First-principles data

[r²SCAN] Sc8C4O (space group R-3m): bulk modulus = 111 GPa
[r²SCAN] monoclinic Al1 Pt5 Sc6 (space group P2/m, #10): bulk modulus = 128 GPa